Simulation summary

We ran DFT-r2SCAN on a sheet of Ge2PtS2Te2 (C2/m) (1 layer) and found that its ionization potential is 6.0 eV.
We ran r2SCANh on In6Ga6As11P (Amm2) and found that its calculated band gap is 1.1 eV.